Computed values

HfO2 in Pca21, N on O's site next to Zr on Hf's site, charge 0, spin 1/2, on the O site with 3 Hf at a mean 2.10 Å, about C1 symmetry, nucleus: Hf with 1 N at 2.10 Å and 6 O at 2.11 to 2.24 Å, 2.1 Å from the atom with the most spin by PBEsol on HSE06 geometries (remark: the electron may be partly the host's own) => Voronoi atomic spin population ρ -0.001 electrons
3C-silicon carbide in F-43m, substitutional iridium impurity at the silicon site, 3C polytype, charge 0, spin 1/2, about Cs symmetry, nucleus: C with 4 Si at 1.88 to 1.89 Å, 4.77 Å from the atom with the most spin, mean of 2 alike, the 4th highest in isotropic coupling's size of 4 such by r2SCAN on HSE06 geometries (remark: probably depends on the cell's size) => Voronoi atomic spin population ρ 0.007 electrons